{"compound": "Langmuir–Hinshelwood step cyclo[C(CC)CHCHC(CH2)CHCH](a) + O(a) → cyclo[C(CC)CHCHC(CH)CHCH](a) + OH(a) over Ru(0001)", "method": "rev-vdW-DF2", "remark": "this method missed its lab check", "activation barrier from reactants adsorbed at infinite separation [eV]": 1.62}
{"compound": "the reaction Mo((CH3)3CN)* + O* → Mo(CH3C(CH2)(CH3)N)* + OH* on Mo(321)", "method": "RPBE//rev-vdW-DF2", "activation barrier from reactants adsorbed at infinite separation [eV]": 1.97}